Simulation summary

The V_O-Zr_Si associate in low quartz (O2Si) (charge -1, spin 1/2, about C1 symmetry, nucleus: O with 2 Si at 1.59 to 1.68 Å, 3.81 Å from the atom with the most spin) was studied in DD-PBE0 on HSE06 geometries, where its isotropic ¹⁷O hyperfine coupling a equals -14.1 MHz, its axial ¹⁷O hyperfine coupling b (A∥ = a + 2b) equals -1.51 MHz, its quadrupole coupling eQVzz/h of ¹⁷O equals -5.12 MHz and its net spin on the atom (in its Voronoi cell) equals 0.013 electrons.
The V_Al-Ge_Al associate in sapphire (Al2O3) (charge +1, spin 3/2, about C3 symmetry, nucleus: O with 4 Al at 1.84 to 2.02 Å, 2.74 Å from the atom with the most spin, mean of 3 alike) was studied in DD-PBE0 on HSE06 geometries (remark: a state with opposed spins is lower; the ground state is unsure), where its isotropic ¹⁷O hyperfine coupling a equals -0.90 MHz, its axial ¹⁷O hyperfine coupling b (A∥ = a + 2b) equals -1.02 MHz, its quadrupole coupling eQVzz/h of ¹⁷O equals 1.91 MHz and its net spin on the atom (in its Voronoi cell) equals 0.016 electrons.
Within PBEsol on HSE06 geometries, the N_O defect in m-HfO2 (charge 0, spin 1/2, on the O site with 3 Hf at a mean 2.08 Å, about C1 symmetry, nucleus: O with 3 Hf at 2.04 to 2.14 Å, 2.8 Å from the atom with the most spin) (remark: this charge is never the stable one) is found to have an isotropic ¹⁷O hyperfine coupling a of -6.88 MHz, an axial ¹⁷O hyperfine coupling b (A∥ = a + 2b) of -6.89 MHz, a quadrupole coupling eQVzz/h of ¹⁷O of -0.69 MHz and a net spin on the atom (in its Voronoi cell) of 0.044 electrons.
Interstitial N in β-Ga2O3 (C2/m) (charge +1, spin 1, about Cs symmetry, nucleus: O with 4 Ga at 1.89 to 2.10 Å, 2.81 Å from the atom with the most spin, mean of 2 alike) was studied in DD-PBE0 on HSE06 geometries, where its isotropic ¹⁷O hyperfine coupling a equals -5.02 MHz, its axial ¹⁷O hyperfine coupling b (A∥ = a + 2b) equals -2.29 MHz, its quadrupole coupling eQVzz/h of ¹⁷O equals -2.66 MHz and its net spin on the atom (in its Voronoi cell) equals 0.025 electrons.